We ran N12-SX on KLiMgTe2 [I-4m2] and found that its theoretical band gap is 3.13 eV.